crystal	space group	system	method	remark	result
bare Mo(110)	-	Cl atom (in ClMoO; bonded to Mo, and to Mo of the surface) of reacted MoOCl4 (split into ClMoO (on Mo) and 3 × Cl (on Mo)), coverage 0.89 per nm²	PBEsol ΔSCF on r2SCAN+rVV10 geometries	its lab check passed, but had no case like this; other products may be lower	Cl 2p3/2 BE (vs. E_F, one-point calibration to experiment) 198.93 eV
amorphous InGaZnO4 of low density (5.53 g/cm³)	-	Ga atom (bonded to 4 O at 1.83 to 1.93 Å), defect-free, quenched sample 4	HSE06 on r2SCAN geometries	such values missed their lab check; a learned potential made the glass	⁷¹Ga quadrupolar coupling constant C_Q 21.3 MHz
the gas-phase dissociation InF2(OH)⁻ → InF2⁻ + OH	-	-	ωB97M-V//ωB97X-D3(BJ)	not checked against measurements	0 K dissociation energy 2.28 eV
amorphous SiO2 surface with an OH density of 4.1 nm⁻²	-	reaction [C11H19O2]* + Hf(NMe2)4 → NMe2* + [C11H19O2]Hf(NMe2)3 (Hf(NMe2)4 = tetrakis(dimethylamido)hafnium) at a full inhibitor layer of 2,2,6,6-tetramethyl-3,5-heptanedione (enol) (bound by Hthd + OH* → C11H19O2* + H2O; 1.4 per nm²), in-plane cell area 1.45 nm²	r2SCAN+rVV10	not checked against measurements; one patch of a glass that a learned potential made; the reference layer relaxed to a lower form; the slab has a lower form	reaction energy with the products still adsorbed, referenced to the separated reactants -1.19 eV; reaction energy to the fully separated products, referenced to the separated reactants -0.78 eV
α-aluminium oxide	-	interstitial K atom, using elemental reference phases for the atomic chemical potentials	HSE	a lower state may be missing; not checked against measurements	E_form (E_F at midgap) 9.72 eV; most stable charge state with the Fermi level at midgap 1 e; energy of formation for net charge +1 with the electron chemical potential at the VBM 5.66 eV; energy of formation for net charge 0 with the electron chemical potential at the VBM 13.01 eV
Mo_4 on unpassivated Si(100) p(2×2) (buckled-dimer reconstruction)	-	most stable cluster geometry obtained, surface reaction not included	r2SCAN+rVV10	this method missed its lab check; an atom lies within the surface; may include a change of the surface itself; a much lower form may have been missed; rests on an intact structure that is metastable against reacting with the surface	E_detach (one atom to an isolated adatom) 1.29 eV
amorphous In2O3 (a-In2O3)	-	O atom (bonded to 4 In; 3.25 Å from the defect) at an O vacancy holding two H (charge 0; as two H on metals; the missing O was bonded to 4 In; nearest metals In at 2.0 Å, In at 2.2 Å, In at 2.3 Å, In at 2.6 Å and In at 3.7 Å)	LAK on r2SCAN geometries	such values missed their lab check; a learned potential made the glass; the sign means little, as η is near 1	oxygen-17 quadrupolar coupling C_Q -1.83 MHz
gas-phase dissociation SiH2(iPr)⁺ → SiH2⁺ + iPr	-	-	ωB97M-V//ωB97X-D3(BJ)	not checked against measurements	0 K dissociation energy 4.54 eV
the reaction Rh(CH3C(O)CHC(CH2)O)(acac)2* → Rh(acac)2* + CH3C(O)CHC(CH2)O* on Rh(211)	-	acac: acetylacetonate	harmonic transition-state theory on optB88-vdW//rev-vdW-DF2	the same calculation in rev-vdW-DF2 missed its lab check on barriers	log10 of the forward rate coefficient in s⁻¹ at 200 °C 6.7; log10 of the forward rate coefficient in s⁻¹ at 300 °C 8.2; log10 of the forward rate coefficient in s⁻¹ at 400 °C 9.2; log10 of the reverse reaction rate per site in s⁻¹ at unit coverages and 300 °C 1.7
antipolar orthorhombic (Pbca) ZrO2 with Lu on 12.5% of the cation sites and Nb on 12.5% of the cation sites	-	stress-free, one quasi-random Zr24Lu4Nb4O64 cell	GGA-PBEsol	not checked against measurements	energy above the polar orthorhombic phase (Pca2_1) -10.3 meV per formula unit
dmbd adsorbed on Ru(10-11)	-	dmbd: 2,3-dimethylbutadiene	optB88-vdW//rev-vdW-DF2	the same calculation in rev-vdW-DF2 missed its lab check	binding energy to the surface (negative if bound) -2.61 eV; formation energy relative to CH4(g) and H2(g) 3.14 eV
gaseous TiCp2F2	-	-	PBE0-D3(BJ)	-	r_min(Ti–C), centre to ligand 2.379 Å; longest Ti-C bond length, centre to ligand 2.415 Å; d(Ti-F), centre to ligand 1.818 Å; IAO partial charge of the central Ti atom 1.49 e; Bader charge of the central Ti atom 2.10 e
Br⁻ formation from gaseous MnBr2 by electron-induced ion-pair dissociation, leaving MnBr⁺	-	-	ωB97M-V//ωB97X-D3(BJ)	not checked against measurements	0 K thermochemical threshold energy 8.38 eV
otherwise hydrogen-terminated 4H-SiC(0001) surface with steps one bilayer high	-	reaction C3H8(g) → CH(CH3)2* + H* (dissociative adsorption; CH(CH3)2 goes to the Si atom and H to the C atom) at an atom of a step's edge and a top atom bonded to it (bare C and bare Si), in-plane supercell area 2.62 nm²	r2SCAN+rVV10	not checked against measurements	adsorption energy of the reactant before it reacts (negative values mean binding) -0.42 eV; reaction energy relative to the separated reactants -2.71 eV
dissociation of adsorbed IrCl into adsorbed Ir and Cl on Ir(111) with 5.8 preadsorbed I atoms per nm²	-	slab cell with a surface area of 1.03 nm²	harmonic transition-state theory on RPBE//rev-vdW-DF2	-	log10 of the forward rate coefficient in s⁻¹ at 200 °C 4.7; log10 of the forward rate coefficient in s⁻¹ at 300 °C 6.0; log10 of the forward rate coefficient in s⁻¹ at 400 °C 7.0; log10 of the reverse reaction rate per site in s⁻¹ at unit coverages and 300 °C 5.6
dissociative ionization of gas-phase WHCl5 by electron impact to give WHCl4⁺ + Cl + 2e⁻	-	-	ωB97M-V//ωB97X-D3(BJ)	not checked against measurements	0 K thermochemical threshold energy 10.37 eV
the gas-phase dissociative electron attachment e⁻ + AlMe2Et → AlMeEt + CH3⁻	-	-	ωB97M-V//ωB97X-D3(BJ)	not checked against measurements	0 K thermochemical threshold energy 3.56 eV
the gas-phase dissociative ionization e⁻ + ZnMe(nPr) → ZnMe⁺ + nPr + 2 e⁻	-	-	CCSD(T)//ωB97X-D3(BJ)	not checked against measurements	0 K thermochemical threshold energy 10.30 eV
clean W(110)	-	ordered monolayer of the carboxylic acid C12H24O3 (R-COOH → RCOO* + ½ H2, R = 11-hydroxyundecyl), grafting density 4.72 molecules/nm², 1 per simulation cell	BEEF-vdW on rev-vdW-DF2 geometries	not checked against measurements	average reaction energy per adsorbate (uncoated surface and gas as reference, negative = favourable) -2.74 eV; bare-surface work function Φ_0 5.07 eV
zinc-blende aluminium phosphide	F-43m, no. 216	N atom occupying a P lattice site, electrically neutral	r2SCAN + T-matrix and Boltzmann transport	this method missed its lab check	defect concentration at which κ_latt(300 K) is 10% below its defect-free value 1.6e+19 cm⁻³; defect concentration at which κ_latt(300 K) is 50% below its defect-free value 3e+20 cm⁻³
N-for-O substitution in amorphous Ga-Zn oxide with 2 Ga to every 1 Zn	-	site: O, original bonds: O–Ga 1.89 Å, O–Ga 1.93 Å, O–Ga 1.96 Å	HSE	a learned potential made the glass; not checked against measurements, and a related check on crystals missed; a single hole may be bound too weakly; one site in one model; includes a lasting rearrangement of the glass	effective correlation energy U -0.44 eV
amorphous multicomponent oxide with In, Ga and Zn cations in a mole ratio of 1:4:1	-	In atom (with a share of the trapped electrons; neighbours O at 2.13, 2.18, 2.20 and 2.26 Å; nearest metal Ga at 2.65 Å; 4.54 Å from the defect) at interstitial H (charge -1; as a hydroxyl; nearest metals Ga at 2.4 Å, In at 2.4 Å, Ga at 2.6 Å, Ga at 2.7 Å and Ga at 3.3 Å)	HSE06 ΔSCF on r2SCAN geometries	not checked against measurements; a learned potential made the glass; metals trap two of the electrons, and in HSE06 such forms are almost never as stable as charge +1; includes a lasting rearrangement of the glass; without the cell's charged background, about 0.2 eV higher per unit of positive charge	ΔE_B(In 3d) with respect to the pristine-film In average -0.61 eV
initially unpassivated copper (110) surface with sulfur adsorbed to an areal density of 11.2 atoms/nm²	-	reaction H2S(g) → S(surface) + H2(g), 0.72 nm² slab cell	rev-vdW-DF2//r2SCAN+rVV10	r2SCAN+rVV10 missed its lab check; a rebuilt layer, which a real surface needn't reach	average reaction energy from zero to this coverage -0.99 eV
Si dangling bond with two Si and one O back bonds near the interface of Si(001) with a HfO2/SiO2 stack	-	0.5 Å into the Si from interface 4, the lower (001) face of Si against SiO2, total charge +1, reaction: Si-F → bare Si + F in a nearby bond	r²SCAN	one path at one site in one model; not checked against measurements	energy of the transition state relative to the neutral passivated site alone and a hole at the valence edge of Si 2.67 eV; energy of the final state relative to the neutral passivated site alone and a hole at the valence edge of Si 1.72 eV
product complex of the gas-phase reaction WF6 + Si(OOH)(OSiH3)3 → W(OOSi(OSiH3)3)F5 + HF	-	singlet; second reactant: a molecular model of a hydroperoxide; surface modeled: silica	ωB97X-D3(BJ)	-	ΔS(298 K, 1 bar) relative to separated reactants -167.1 J/(mol K); length of the additional W-O bond between the two reactants 2.07 Å; Mayer bond index of the additional W–O bond joining the two reactants 0.49; Hirshfeld fragment charge (first reactant) -0.18 e
short-circuited Ru(0001)/Hf0.5Zr0.5O2(111)/Ru(0001) capacitor with a polar Pca2_1 film	-	6 cation planes thick, ordered alloy, hcp Ru strained to fit the film, abrupt single-domain model, polarization counted from cubic fluorite, with 1/2 F added for each outermost cation at its top interface, at the top electrode	PBEsol with a finer k-mesh on r2SCAN+rVV10 geometries	the same calculation in r2SCAN+rVV10 missed its lab check; includes any change in the interface's bonding	electron barrier change ΔΦ_n upon polarization switching (away from the electrode minus toward it) -0.30 eV
interstitial oxygen in an a-ZrO2 stack contacted on both sides by TiN(001) electrodes	-	located in the electrode at a distance of 3.2 Å from interface #1, areal concentration 8.6×10¹³ cm⁻²	GGA-PBEsol	one site in one model; not checked against measurements	formation energy with E_F at the electrode Fermi level, relative to O2 molecules 1.55 eV
the reaction Rh(CH3C(O)CHC(CH2)O)* → Rh* + CH3C(O)CHC(CH2)O* on Si-terminated MnP-type RhSi(011) (axes b < a < c)	-	-	harmonic transition-state theory on rev-vdW-DF2	this method missed its lab check on barriers	log10 of the forward rate coefficient in s⁻¹ at 200 °C 1.9; log10 of the forward rate coefficient in s⁻¹ at 300 °C 3.8; log10 of the forward rate coefficient in s⁻¹ at 400 °C 5.2; log10 of the reverse reaction rate per site in s⁻¹ at unit coverages and 300 °C 3.7
m-hafnium dioxide	-	Se atom occupying an O lattice site, most stable configuration of each charge state	r²SCAN	not checked against measurements	relaxation volume of the defect with charge 0 6.0 Å3; formation energy sensitivity to equibiaxial tensile strain in the (001) plane for the defect with charge 0, ∂E_form/∂ε -347 meV/%; strain derivative of the defect formation energy under uniaxial tension along [100], charge state 0 -28 meV/%
beta-silicon nitride	P63/m, no. 176	complex formed by a C atom occupying a N lattice site and a B atom occupying a Si lattice site, charge +1, C1 symmetry, local vibrational mode: the highest of 3	r²SCAN	may lie within the host's longitudinal optical band	fraction of the mode's kinetic energy localized on the defect's B atom 0.46; fractional contribution to the kinetic energy of the mode from one nitrogen atom located 1.48 Å from the defect boron 0.21; fractional contribution to the kinetic energy of the mode from one nitrogen atom located 1.49 Å from the defect boron 0.05; fractional contribution to the kinetic energy of the mode from one nitrogen atom located 1.50 Å from the defect boron 0.04; angle of the mode eigenvector to the crystallographic c axis at the defect's boron atom 78 °
the gas-phase dissociation RhCp(CO)(SMe2) → RhCp(SMe2) + CO	-	-	ωB97M-V//ωB97X-D3(BJ)	not checked against measurements; far from the other functionals; a ground state's spin is unsure	dissociation energy at 0 K 2.14 eV
Al/Nb-terminated D022 Al3Nb(001) with a flat, clean surface	-	primitive surface cell	r2SCAN + Boltzmann transport	this method missed its lab check on pure metals	1 − p, with p the Fuchs specularity parameter (0 for specular reflection) 0.011; resistivity size-effect coefficient per surface, Δρ × t, thick-film limit 1.41 μΩ cm nm; diffuse scattering fraction 1 - p before relaxation (0 for specular scattering) 0.020; thickness-normalised excess resistivity Δρ·d for one surface of a thick film, 100% diffuse scattering 123.21 μΩ cm nm